First-principles data

Experiment gives Nb2N (phase not stated) a formation enthalpy of -59.9 kcal/mol (298 K). When diniobium nitride (Nb₂N) in I4₁/amd is calculated with r²SCAN+rVV10, the formation energy from the elements is -1.01 eV/atom.